Simulation summary

amorphous AlF3, reaction Al(HCOO)2* + F* + HCOOH(g) → Al(HCOO)3* + HF(g) at a top Al atom (originally bonded to 5 F), 1.39 nm² surface cell by r²SCAN+rVV10 (remark: not checked against measurements; a state may be metastable; one site of one small amorphous model) => energy change on ligand uptake -0.18 eV
unmodified β-Ga2O3(010) surface, reaction Ga* + CH3SH(g) → Ga(SCH3)* + H* (on O) at a top Ga atom (originally bonded to 3 O), 1.37 nm² surface cell by r²SCAN+rVV10 (remark: not checked against measurements; the surface is metastable, as it has a lower form) => energy change on ligand uptake -3.32 eV
InF3(01-12) facet, reaction InBr* + F* + SiBr4(g) → InBr2* + SiFBr3(g) at a top In atom (originally bonded to 6 F), 1.17 nm² surface cell by r²SCAN+rVV10 (remark: not checked against measurements; a state may be metastable) => energy change on ligand uptake -0.61 eV
amorphous HfO2 surface with an F coverage of 6.7 nm⁻², reaction Hf(OCH3)3* + F* + CH3OH(g) → Hf(OCH3)4* + HF(g) at a top Hf atom (originally bonded to 5 F and 1 O), 1.19 nm² surface cell by rev-vdW-DF2//r²SCAN+rVV10 (remark: not checked against measurements; one patch of a glass that a learned potential made; the surface is metastable, as it has a lower form) => energy change on ligand uptake 0.28 eV
fluorinated α-phase Al2O3(0001) with 10.2 F per square nanometre, reaction Al* + F* + H(Me2amd)(g) → Al(Me2amd)* + HF(g) (Me2amd = N,N'-dimethylacetamidinate) at a top Al atom (originally bonded to 3 F and 3 O), surface: rebuilt, cell area: 1.37 nm² by RPBE//r²SCAN+rVV10 (remark: not checked against measurements; the starting site has a lower form; the surface has many rebuilt forms, and lower ones may exist) => energy change on ligand uptake -0.11 eV
β-ZrF4 (-111) facet, reaction Zr(acac)3* + F* + Sn(acac)2(g) → Zr(acac)4* + SnF(acac)(g) at a top Zr atom (originally bonded to 6 F), 1.80 nm² surface cell by ωB97M-V//r²SCAN+rVV10 (remark: not checked against measurements; a state may be metastable) => energy change on ligand uptake 0.14 eV
SnF4(001), reaction Sn(hfac)* + F* + Hhfac(g) → Sn(hfac)2* + HF(g) at a top Sn atom (originally bonded to 6 F), 1.65 nm² cell by HSE06-D3(BJ)//r²SCAN+rVV10 (remark: not checked against measurements) => energy change on ligand uptake 0.55 eV
β-ZrF4 (100) facet, reaction Zr(NMe2)* + F* + Ga(NMe2)3(g) → Zr(NMe2)2* + GaF(NMe2)2(g) at a top Zr atom (originally bonded to 6 F), 1.54 nm² surface cell by rev-vdW-DF2//r²SCAN+rVV10 (remark: not checked against measurements; a state may be metastable) => energy change on ligand uptake 0.41 eV